Q: What does r2SCAN ΔSCF on r2SCAN+rVV10 geometries give for a Ga atom (in C2H6Ga; bonded to 2 C, and to Si of the surface) of the adsorbed product of the step Si-H* + GaMe3 → Si-GaMe2* + CH4 on H-terminated Si(100)-(2×1) (one H per dimer atom) (adsorbate coverage of 0.85 per nm²) (remark: its lab check passed, but had no case like this; its calibration, in a metal, may not carry over; the product may have lower forms)?
A: The gallium 2p3/2 ionisation energy referred to the adsorbate-free surface's vacuum level after calibration against a single measured line is 1121.81 eV.

Q: What does BEEF-vdW on rev-vdW-DF2 geometries give for an ordered monolayer of the phosphonic acid C12H24F3O3P (R-PO(OH)2 → RPO3H* + H*, R = 12,12,12-trifluorododecyl, H* on a surface anion) on adsorbate-free monoclinic WO₃(001) surface (Γ = 3.69 molecules nm⁻², 2/cell) (remark: not checked against measurements; protons moved, so the layer isn't quite the equation's product)?
A: The energy change per molecule on reaction of the gas with the uncoated surface (negative if energy is released) is -2.13 eV.